* rubidium iodide (No. 63): r2SCAN+rVV10 density ρ 3.95 g/cm³, energy above the convex hull of competing phases 15 meV per atom, cohesive energy 2.84 eV atom⁻¹; vs experiment: RbI (Fm-3m): cohesive energy = 125.5 kcal/mol (298 K); RbI (phase not stated): density = 3.602 g/cm³ (single crystal, 180 K)
* Hf$_2$B$_2$O$_7$ (No. 62): r²SCAN volume per atom 9.7 Å^3/atom
* Zr6CuAu2 (P-62m): r²SCAN G-modulus 26 GPa, E-modulus 73 GPa
* Li2Al2TiSi3O12 (P1): r²SCAN G-modulus 68 GPa, E-modulus 174 GPa
* Zn$_2$Ga$_4$Se$_5$S$_3$ (No. 8): r²SCAN computed VBM–CBM gap 1.79 eV
* actinium rhodium germanide AcRh$_2$Ge$_2$ (No. 129): r²SCAN ΔE$_f$ -0.89 eV atom⁻¹
* Hf3Zr3W4N6S8Cl4F2 (P3): r²SCAN density ρ 6.17 g/cm³, cohesive energy 6.00 eV atom⁻¹
* Be2GeO4 (R-3): r²SCAN bulk modulus K 175 GPa
* LiLaH2O (Pnma): r²SCAN density ρ 5.18 g/cm³, cohesive energy 4.19 eV atom⁻¹
* BiMg2SbAs2Br4 (R3m): HSE06+D3 net magnetization 0.00 μB per atom
* strontium calcium nitride SrCa$_2$N$_2$ (No. 12), compare: mixture: LDA against the same mixture relaxed again LDA decomposition energy (compound minus competing-phase mixture) 22 meV per atom
* ZGP (No. 82): HSE06 computed direct gap E$_g$^dir 1.52 eV, bandgap calculated with spin–orbit coupling (SOC) 1.21 eV; vs experiment: ZnGeP2 (I-42d): band gap = 2.2 eV; ZnGeP2 (chalcopyrite, I-42d): smallest direct gap = 2.37 eV (300 K, A transition, pseudodirect material)